DFT results

PBE predicts that t-zirconia (-3% biaxial strain parallel to (110)) has a strain normal to the (110) plane of 1.222 %. AM05 predicts that InB3P4 (P-43m) has a calculated band gap of 0.00 eV.